formula, space group, system, experiment, theory, remark, result
C3H6N2S, P21/c, at 1 GPa, -, HSE06+D3(BJ), "doubtful: the cells may differ in a second way, such as a distortion that only some of them made, so their differences needn't come from the stated change", calculated smallest direct gap 4.822 eV
CoAu2In2, P3m1, -, -, r²SCAN, -, formation energy 0.0 eV/atom
PbN3Cl, #11, -, -, r²SCAN, -, median energy of the optical transitions 5.805 eV
ordered CsEuAs0.5Sb0.5, #99, -, -, r²SCAN, without LO-TO splitting, highest zone-center phonon 128 cm-1
lithium niobate-type zinc metagermanate, -, -, -, GGA-PBEsol, -, median energy of the optical transitions 8.865 eV
CaCu5-type YCo5, -, uniaxial strain ε = +0.5% along [11-20], -, GGA-PBEsol, -, mean transverse strain -0.162 %
Ca3PClBr2, #123, -, -, HSE06, -, electron effective mass 0.41 m_e
ordered Hf0.2Zr0.8N, #139, biaxially strained by +1.2% in the (001) plane, -, PET-MAD-S 1.6 (machine-learned potential), -, volume 12 Å³/atom
LiYTi2O6, R3, -0.5% uniaxial strain along [11-20], -, r²SCAN, -, volume 11 Å³/atom
LaNbS4, #88, -, -, GGA-PBEsol, -, volume 24 Å³/atom
Pd2B, P63/mmc, -, "Pd2B (anti-CaCl2 type, Pnnm): density 9.93 g/cm³ (calculated from lattice constants, X-ray)", r²SCAN, -, density 9.937 g/cm³; mean distance to the nearest neighbour 2.165 Å; lattice constant a 2.907 Å; lattice constant c 10.21 Å; mean distance from the Pd site to its 3 nearest neighbours 2.165 Å
TiRh2Al, #225, lattice parameters set to TiCo2Al values, -, GGA-PBEsol, -, bulk modulus 392 GPa
TaMo3Se6Te2, #8, "uniaxially strained by +2% along [100], zero transverse strain", -, HISS, -, density of states within about 0.4 eV of the Fermi level 0.280 states/eV per atom
VMnIrRh, #47, "biaxially strained by +4.5% in the (001) plane, cell otherwise fixed", -, PBEsol+DMFT, -, largest lasting moment of a d shell in the paramagnet 2.601 μB; largest instantaneous moment of a d shell 3.099 μB
Cu7Pb, #139, lattice parameters set to Fe7Pb values, -, r²SCAN, -, density of states within about 0.2 eV of the Fermi level 0.289 states/eV per atom
RuPtP, F-43m, -, -, GGA-PBEsol, -, elastic constant C44 61.42 GPa; Poisson's ratio (Hill average) 0.328; longitudinal speed of sound in a polycrystal 5.575 km/s; transverse speed of sound in a polycrystal 2.820 km/s; elastic Debye temperature 387.8 K